Computed values

Crystal  Space group  System  Functional  Remark  Result
MgGe2  R-3m, no. 166  -  DFT-HSE06  -  density of states within about 0.2 eV of the Fermi level 0.222 states/eV per atom; mean Fermi velocity 8.406 10⁵ m/s
W2IrAg  Pmm2, no. 25  under an applied pressure of 4 GPa  DFT-r2SCAN  -  density of states within about 0.2 eV of the Fermi level 0.622 states/eV per atom; mean Fermi velocity 4.113 10⁵ m/s
Sn6SiGe3  Imm2  -  DFT-r2SCAN  -  density of states within about 0.2 eV of the Fermi level 0.068 states/eV per atom
Hf2Ir2Co2GaAl  P-4m2  -2.4% biaxial strain in the (001) plane, other dimensions held  DFT-PBEsol  -  density of states within about 0.2 eV of the Fermi level 0.473 states/eV per atom; spin polarisation near the Fermi level 13.93 %; largest spin moment on one atom 0.775 μB; mean in-plane stress, positive in tension -11.74 GPa
Pd2Sn3  P63/mmc, no. 194  -4.5% isotropic strain within the (10-10) plane  r2SCAN+D3(BJ)  -  density of states within about 0.2 eV of the Fermi level 0.286 states/eV per atom; energy relative to the unstrained cell 34.91 meV/atom; mean in-plane stress, positive in tension -5.937 GPa
Y2TiAu6  P6/mmm, no. 191  -  mBEEF  doubtful  density of states within about 0.2 eV of the Fermi level 0.689 states/eV per atom
NbReSTe3  P3m1, no. 156  -  optB88-vdW  -  density of states within about 0.2 eV of the Fermi level 1.012 states/eV per atom
CuIn3  P63/mmc  -  DFT (LDA)  -  density of states within about 0.2 eV of the Fermi level 0.403 states/eV per atom
Nb2SiC  P63/mmc, no. 194  -1% isotropic strain within the (0001) plane  DFT-r2SCAN  -  density of states within about 0.2 eV of the Fermi level 0.330 states/eV per atom; energy relative to the unstrained cell 2.498 meV/atom; mean in-plane stress, positive in tension -2.948 GPa
cubic perovskite BaVO3  -  -  SCAN  -  density of states within about 0.2 eV of the Fermi level 0.310 states/eV per atom; spin polarisation near the Fermi level 99.74 %; largest spin moment on one atom 1.042 μB
Ga3BP2Sb2  Cm  -  DFT-r2SCAN  -  density of states within about 0.2 eV of the Fermi level 0.025 states/eV per atom
TiTaRe3  Fmm2, no. 42  under an applied pressure of 20 GPa  WC  -  density of states within about 0.2 eV of the Fermi level 0.604 states/eV per atom
TaWV2C4  C2/m  -  DFT (LDA)  doubtful: the average over energy may be far from the value at the Fermi level itself, and can even change the other way  density of states within about 0.2 eV of the Fermi level 0.447 states/eV per atom
LiPt4Ni2Pd2  Imm2, no. 44  -  DFT-r2SCAN  -  density of states within about 0.2 eV of the Fermi level 0.706 states/eV per atom; spin polarisation near the Fermi level -26.93 %; largest spin moment on one atom 1.077 μB
Sn2TiS4Se2  C2/m, no. 12  -  DFT (LDA)  -  density of states within about 0.2 eV of the Fermi level 0.202 states/eV per atom
Fe3Cu3C2  R32, no. 155  -  DFT-r2SCAN  -  density of states within about 0.2 eV of the Fermi level 0.539 states/eV per atom; spin polarisation near the Fermi level -53.93 %; largest spin moment on one atom 1.872 μB
TaNb2W3Al2  C2  -  AM05  -  density of states within about 0.2 eV of the Fermi level 0.989 states/eV per atom
MoPt2  Immm  at 12 GPa  revTPSS  -  density of states within about 0.2 eV of the Fermi level 0.578 states/eV per atom; mean Fermi velocity 5.612 10⁵ m/s
BaNbS3  Pm-3m  +0.5% biaxial strain in the (001) plane  DFT-r2SCAN  -  density of states within about 0.2 eV of the Fermi level 0.282 states/eV per atom; energy relative to the unstrained cell 0.551 meV/atom; mean in-plane stress, positive in tension 0.800 GPa
PtAuSb2  P-3m1, no. 164  -  DFT-HSE06  -  density of states within about 0.2 eV of the Fermi level 0.320 states/eV per atom; mean Fermi velocity 8.457 10⁵ m/s
BaAu2Bi2  P21/m, no. 11  -  DFT-r2SCAN  -  density of states within about 0.2 eV of the Fermi level 0.317 states/eV per atom
IrMoO5  Amm2, no. 38  under an applied pressure of 4 GPa  MS-B86bl  -  density of states within about 0.2 eV of the Fermi level 0.242 states/eV per atom
MoTiSSe3  Pm  on the lattice of HfTiSSe3  rev-vdW-DF2  -  density of states within about 0.2 eV of the Fermi level 0.773 states/eV per atom; spin polarisation near the Fermi level -1.38 %; largest spin moment on one atom 0.404 μB
CoPt2Zn  P4mm, no. 99  -  MVS  -  density of states within about 0.2 eV of the Fermi level 0.516 states/eV per atom; mean Fermi velocity 5.135 10⁵ m/s; spin polarisation near the Fermi level -40.51 %; largest spin moment on one atom 1.935 μB